Task: estimate the BEEF-vdW on rescaled rev-vdW-DF2 geometries result for a subsurface F interstitial in TiSi(210) (Si/Ti termination) (axes b < c < a, the most weakly bound atom of an adsorbed layer of 5.1 F atoms/nm² (5 per cell), with the others left on the surface, most stable site up to 2.15 Å deep) (remark: the same calculation in rev-vdW-DF2 missed its lab check on pure metals).
Answer: ΔE vs. F(ads) 1.87 eV

Q: What does r²SCAN+rVV10 on rescaled rev-vdW-DF2 geometries give for Cu(100) with subsurface interstitial F (weakest-bound F at 10.2 atoms/nm² (6/cell), most stable site at 2.15–4.3 Å depth, others still adsorbed) (remark: the same calculation in rev-vdW-DF2 missed its lab check on pure metals; a host atom moved far off its site; metastable, as a structure with a displaced host atom lies lower)?
A: The ΔE vs. F(ads) is 2.89 eV.

Q: What does rev-vdW-DF2 give for interstitial F in the subsurface of Sc-terminated ScSi(010) (axes c < a < b, the most weakly bound atom of an adsorbed layer of 10.3 F atoms/nm² (6 per cell), with the others left on the surface, most stable site up to 2.15 Å deep) (remark: this method missed its lab check on pure metals; metastable, as a structure with another adatom moved lies lower)?
A: The ΔE vs. F(ads) is 1.20 eV.

Task: estimate the RPBE on rescaled rev-vdW-DF2 geometries result for subsurface interstitial F under the Al-terminated Al3Ti(110) surface (the most weakly bound atom of an adsorbed layer of 5.7 F atoms/nm² (4 per cell), with the others left on the surface, most stable site 2.15 to 5 Å deep) (remark: the same calculation in rev-vdW-DF2 missed its lab check on pure metals).
Answer: ΔE vs. F(ads) 2.50 eV

Task: estimate the RPBE on rescaled rev-vdW-DF2 geometries result for subsurface interstitial F under the Ru/Si-terminated CsCl-type RuSi(110) surface (weakest-bound F at 9.6 atoms/nm² (7/cell), most stable site at 2.15–4.3 Å depth, others still adsorbed) (remark: the same calculation in rev-vdW-DF2 missed its lab check on pure metals; reference state: metastable, as a structure with another adatom moved lies lower).
Answer: ΔE vs. F(ads) 3.61 eV